{"formula": "In–P bond cleavage in In(OH)2(H2O)-PH2 (a cluster model of InP) by HF in aqueous solution", "case": "3 further explicit waters, etchant at 1 mol/L, a path on which the metal first binds the new group", "xc": "ωB97M-V/SMD//B3LYP-D4", "remark": "this method missed its lab check; includes the metal's uptake of water; the metal may hold too few waters", "ΔG of the reactant complex vs. separated reactants (25 °C) [kJ/mol]": -21.9, "free energy of TS1 (H transfer) relative to isolated reactants at 25 °C [kJ/mol]": 49.9, "Gibbs energy of the first intermediate relative to the separated reactants (with the bond whole and no new group other than water on the metal, 25 °C) [kJ/mol]": 9.1, "ΔG of the second intermediate vs. separated reactants (bond intact, new ligand other than H2O on the metal, 25 °C) [kJ/mol]": -2.1, "ΔG‡ for In-P bond cleavage via TS3 measured from the separated reactants at 25 °C [kJ/mol]": 4.8, "G_rel of the product complex (25 °C, reference: infinitely separated reactants) [kJ/mol]": -0.6}
{"formula": "W substituting for Ru at the Σ3 (112)[1-10] symmetric tilt grain boundary in CsCl-type RuAl", "case": "2.29 solute atoms per nm²", "xc": "PBEsol + Landauer transport", "remark": "the same calculation in r2SCAN missed its lab check on pure metals' clean boundaries; may not be converged", "excess specific resistance relative to the clean boundary [fΩ m²]": 0.351, "Sharvin-corrected specific resistance [fΩ m²]": 0.974, "mean reflection coefficient for electrons [%]": 57.1, "Landauer conductance divided by cross-sectional area [×10¹⁵ S/m²]": 0.5865}
{"formula": "Ta(NMe2)5 adsorbed on α-cristobalite SiO2(101) with 4.9 single silanols per nm²", "case": "coverage 0.61 per nm², reacted: TaC10H31N5 (with H from the surface, on O)", "xc": "rev-vdW-DF2//r²SCAN+rVV10", "remark": "the same calculation in r2SCAN+rVV10 missed its lab check; other products may be lower", "reactive adsorption energy E_ads vs. gas-phase adsorbate (more negative = stronger binding) [eV]": -1.62}
{"formula": "reaction Ru(EtCp)2* + O* → Ru(cyclo[C(CHCH3)CHCHCHCH])(EtCp)* + OH* on Ru(0001) precovered with 7.5 O per nm²", "case": "1.59 nm² cell", "xc": "rev-vdW-DF2", "length of the breaking C-H bond in the transition state [angstrom]": 2.37, "length of the forming H-O bond in the transition state [angstrom]": 0.98, "magnitude of the TS imaginary frequency with the slab atoms held fixed [cm⁻¹]": 103, "net Bader charge on the adsorbate in the activated complex [e]": -0.09, "change in forward activation energy on including zero-point energy [eV]": -0.10}